Simulation summary

We ran r2SCAN+SOC on monoclinic Nb1 S3 Se1 Sn1 (space group #8) (remark: doubtful: it includes the strain energy of another functional's geometry) and found that its formation energy is -0.76 eV atom⁻¹.
When a (001) film of Ba1 Cl2 (thickness: approx. 9 Å) is calculated with DFT-LDA, the EA is 1.92 eV.
When B1 LaSb (110) (d_slab = 9.1 Å) is calculated with r2SCAN meta-GGA (remark: doubtful: it includes the strain energy of another functional's geometry), the specific surface energy is 1.00 J/m^2.
We ran PBE+D3(BJ) on a sheet of monoclinic Mo1 S1 Se1 (space group #12) (number of layers: 1) and found that its energy of cleavage is 0.53 J/m^2.
When monoclinic Ti2 W3 (space group #12) is calculated with PET-OMAD-S (machine-learned potential), the mean atomic volume is 15.6 Å3/atom.
We ran DFT (PBEsol) on rhombohedral Al1 In1 O3 (space group #161) and found that its C33 is 251.0 GPa, its C44 is 93.61 GPa, its highest Γ-point phonon frequency of the simulation cell is 676.4 1/cm, its Poisson's ratio (Voigt–Reuss–Hill average) is 0.263, its longitudinal wave speed cL in a polycrystal is 7.164 km/s and its polycrystalline shear wave velocity is 4.061 km/s.
We ran DFT (PBEsol) on MnRuP2 (space group P21/m) and found that its DOS within ~0.2 eV of EF is 0.573 states/eV per atom.
We ran DFT (PBE) on a sheet of HfZrSe4 (space group C2/m) (1 layer) and found that its calculated energy band gap is 0.39 eV.
We ran PET-MAD-S 1.6+D3(BJ) (machine-learned potential) on a neutral F interstitial defect in orthorhombic Bi2 Se3 (space group #62) (supercell of 40 atoms, under bismuth-rich conditions) and found that its E_form is -2.80 eV.
When a neutral H interstitial defect in orthorhombic ordered Sn0.75Ge0.25O2 (space group #65) (24-atom cell, chemical potentials of the pure elements) is calculated with DFT (PBE), the E_form is 0.41 eV.
When monoclinic Hg1 Mg5 S4 Se2 (space group #8) is calculated with HSE06+D3(BJ)-ATM, the calculated energy band gap is 2.53 eV.
We ran PBE+D3(BJ) on an As atom occupying a Se lattice site in trigonal Hf1 S3 Se1 Sn1 (space group #156) (1/4 substitution) and found that its length of lattice vector a is 3.640 Å, its c-axis lattice parameter is 11.74 Å, its average bond length at the dopant site (3 nearest neighbors) is 2.728 Å and its per-atom volume change ΔV/V0 is -0.876 %.
We ran HSE06 hybrid DFT on trigonal Ge2 S3 Sn1 (11-20) (space group #156) (d_slab = 5.8 Å) and found that its calculated energy band gap is 0.80 eV.
We ran r2SCAN+rVV10 on neutral Y on the Mg site (site 1 of 2) in C14 Mg2Y (space group #194) (36 atoms/cell) and found that its DOS within ~0.4 eV of EF is 0.982 states/eV per atom.
We ran rev-vdW-DF2 on rhombohedral graphite (C) (space group R-3m) and found that its length of lattice vector a is 2.466 Å and its c-axis lattice parameter is 9.980 Å. In the lab, it shows a = 2.456, c = 10.044 Å (rhombohedral graphite).
When tetragonal Al1 B1 N2 (space group #115) is calculated with DFT (PBE), the highest Γ-point phonon frequency of the simulation cell is 926.9 1/cm.
We ran DFT (PBE) on cubic Al4 Cu1 Ni11 (space group #221) and found that its DOS within ~0.4 eV of EF is 0.840 states/eV per atom and its energy relative to the composition-weighted average of Cu3Al and Ni3Al in their Fm-3m forms is -16.25 meV/atom.
We ran vdW-DF-C09 on a sheet of monoclinic ordered HfSe1.5S1.5 (space group #6) (2L) (remark: doubtful) and found that its EA is 5.51 eV.
When rhombohedral Al1 In4 P3 Sb2 (010) (space group #160) (d_slab = 6.4 Å) is calculated with DFT (PBEsol), the IP is 5.04 eV.
We ran r2SCAN meta-GGA on trigonal C1 Cd1 Se1 Zr1 (space group #156) and found that its calculated Eg^dir is 1.337 eV.
We ran r2SCAN+D3(BJ)+SOC on orthorhombic Pd5 Pt1 Si3 (space group #38) and found that its DOS within ~0.4 eV of EF is 0.211 states/eV per atom.
When neutral C on the Si site in tetragonal C3 Si2 Ti1 (space group #119) (54 atoms/cell) is calculated with DFT (PBE), the average outward relaxation of the first-neighbor shell around the defect is -0.236 Å and the largest host-atom relaxation distance is 0.279 Å.
We ran SevenNet-l3i5 (machine-learned potential) on hexagonal Co1 Rh1 (11-20) (space group #187) (d_slab = 6.5 Å) and found that its specific surface energy is 2.13 J/m^2.
We ran DFT (PBEsol) on cubic C1 Ge3 Sn4 (space group #215) and found that its mean atomic volume is 24.9 Å3/atom.
We ran DFT (PBE) on a F atom occupying an O lattice site in hexagonal As1 B1 Ba3 O3 (space group #194) (x_F = 5.56%) and found that its length of lattice vector a is 5.566 Å, its c-axis lattice parameter is 13.97 Å, its mean nearest-neighbor distance dNN of the dopant site is 1.500 Å and its per-atom volume change ΔV/V0 is 0.132 %.
We ran r2SCAN meta-GGA on monoclinic La3 Lu1 O6 (010) (space group #8) (d_slab = 5.8 Å) (remark: doubtful: the cell's symmetry or starting geometry may have kept it from a lower structure) and found that its IP is 3.99 eV.
We ran DFT (PBE) on orthorhombic ordered NbAs0.5P0.5 (010) (space group #44) (d_slab = 5.2 Å) and found that its specific surface energy is 2.49 J/m^2.
When a neutral W monovacancy in rhombohedral Sb2 Ti3 W3 (space group #155) (32 atoms/cell) is calculated with DFT (PBEsol), the DOS within ~0.4 eV of EF is 0.688 states/eV per atom.
When a neutral C interstitial in PdZn (space group R-3m) (32-atom cell) is calculated with DFT-LDA, the DOS within ~0.4 eV of EF is 0.363 states/eV per atom.
When a neutral O monovacancy (next to 2 Sc and 1 Ta) in tetragonal O4 Sc1 Ta1 (space group #109) (36-atom cell, chemical potentials of the pure elements) is calculated with MACE-MPA-0 (machine-learned potential), the E_form is 5.19 eV.
When monoclinic Al1 Cu2 In1 O4 (space group #10) is calculated with SevenNet-l3i5 (machine-learned potential), the formation energy is -1.55 eV atom⁻¹.
When a sheet of orthorhombic Cl1 Ge1 P1 Sn1 (space group #31) (2L) is calculated with DFT-LDA, the EA is 4.63 eV.